At the r²SCAN+rVV10 level, a surface Ir atom (bonded to 9 Ir, and to Ru of the adsorbate; 0.1 Å above the adsorbate-free surface's top heavy atom; one of 3 alike) beside the adsorbed product of the step RuCp2 → Ru(C5H5)* + C5H5* on bare Ir(111) (coverage 0.98 per nm²) (remark: the product may have lower forms) shows a smallest bond length d(Ir–Ir) of 2.63 Å, a length of the longest iridium–iridium bond of 2.88 Å and an Ir–Ru bond length to the adsorbate of 2.50 Å.